Simulation summary

crystal; system; functional; remark; result
gaseous tris(N,N'-diisopropylformamidinato)indium (In(iPr-fmd)3); "C atom (bonded to H, N and 2 C; one of 6 alike), isolated-molecule calculation"; RPBE ΔSCF on r2SCAN+rVV10 geometries; its lab check passed, but lacked some of these elements; "C 1s binding energy (referenced to the vacuum level, calibrated to one measured line) 290.79 eV; C 1s CLS relative to C coordinated to 4 H in an isolated CH4 molecule -0.05 eV"
clean Ru(0001); C atom (bonded to 2 H and 2 C) of intact adsorbed 3-hexyne, coverage 0.99 × 10¹⁴ cm⁻²; r2SCAN ΔSCF on r2SCAN+rVV10 geometries; its lab check passed, but had no case like this; BE(C 1s) relative to the Fermi edge with single-line experimental calibration 284.64 eV
Ir(111)-(2×2)-O (θ = 1/4, fcc sites); "C atom (in C9H15Pt; bonded to H, 2 C and Pt, and to Ir of the surface) of the adsorbed product of the step Pt(MeCp)Me3 → C9H15Pt* + H* (Pt(MeCp)Me3 dissociates at a C-H bond of the ring's methyl), coverage 0.98 × 10¹⁴ cm⁻²"; PBEsol ΔSCF on r2SCAN+rVV10 geometries; "its lab check passed, but had no case like this; the product may have lower forms"; BE(C 1s) relative to the Fermi edge with single-line experimental calibration 284.44 eV
clean Rh(111); "C atom (in C6H14NSi; bonded to 3 H and C; one of 4 alike) of reacted SiH3(NiPr2) (split into C6H14NSi (on Rh) and 3 × H (on Rh)), coverage 1.01 × 10¹⁴ cm⁻²"; r2SCAN ΔSCF on r2SCAN+rVV10 geometries; "its lab check passed, but had no case like this; other products may be lower; the hole is probably overscreened in this small cell; a charge-transfer final state, so the main line may lie higher"; BE(C 1s) relative to the Fermi edge with single-line experimental calibration 284.60 eV
amorphous Al2O3 surface with OH at an areal density of 7.2 nm⁻²; "C atom (in CH2O; bonded to 2 H and O, and to O of the surface) of reacted HCHO (turned into CH3O2 (with OH from the slab, on Al)), coverage 0.90 × 10¹⁴ cm⁻²"; HSE06 ΔSCF on r2SCAN+rVV10 geometries; "one small patch, and a learned potential made the glass; the surface is metastable, as it has a lower form; other products may be lower"; C 1s BE (vs. E_vac of the adsorbate-free surface, one-point calibration to experiment) 292.75 eV
OH-terminated α-cristobalite SiO2(101) bearing 4.9 single Si–OH groups per square nanometer; "C atom (in C6H16HfN2; bonded to 3 H and N; one of 2 alike) of the adsorbed product of the step O-H* + O-Hf(NEtMe)3* → (O)2Hf(NEtMe)2* + HNEtMe (earlier: Hf(NEtMe)4 binds at O-H and loses NEtMe as HNEtMe), coverage 0.61 × 10¹⁴ cm⁻²"; r2SCAN ΔSCF on r2SCAN+rVV10 geometries; "its lab check passed, but had no case like this; the product may have lower forms"; C 1s BE (vs. E_vac of the adsorbate-free surface, one-point calibration to experiment) 291.21 eV
bare Si(100), with buckled dimers (p(2×2)); C atom (bonded to 2 H, N and C) of intact adsorbed HNEtMe, coverage 0.85 per nm²; r2SCAN ΔSCF on r2SCAN+rVV10 geometries; -; C 1s BE (vs. E_vac of the adsorbate-free surface, one-point calibration to experiment) 291.49 eV
clean (110) surface of RuAl; C atom (bonded to 3 H and O) of intact adsorbed MeOH, coverage 1.00 × 10¹⁴ cm⁻²; PBEsol ΔSCF on r2SCAN+rVV10 geometries; its lab check passed, but had no case like this; BE(C 1s) relative to the Fermi edge with single-line experimental calibration 286.44 eV